First-principles data

At the DD-r2SCANH level, Ba3Pb2SnS6 [C2, No. 5] shows a calculated direct gap Eg,dir of 2.902 eV.
At the DD-RSH-CAM level, Ga2Sc2BN5 [Imm2, No. 44] (on the lattice of Ga2Al2BN5) shows a calculated direct gap Eg,dir of 3.876 eV.